First-principles data

According to HISS, the O-decorated V_N near the interface between Si<sub>3</sub>N<sub>4</sub> and the polar GaN surfaces (1.4 Å into the GaN from interface 1, the Ga face, (0001), of GaN against Si3N4) (remark: one site in one model; one charge is only metastable; the same calculation in HSE06 missed its lab check) has an ε(+1/-1) − E<sub>VBM</sub>, GaN of 4.22 eV. At the r2SCAN meta-GGA level, a Ga vacancy near the interface of SiO2 on the polar faces of GaN (6.0 Å into the GaN from interface 1, the Ga face, (0001), of GaN against SiO2, at a site bonded to 4 N) (remark: one site in one model; one charge is only metastable; the defect moves or rebonds away from this site; not converged with the cell's size; an unsure charge correction; the same calculation in HSE06 missed its lab check) shows an ε(+4/+3) − E<sub>VBM</sub>, GaN of -0.31 eV.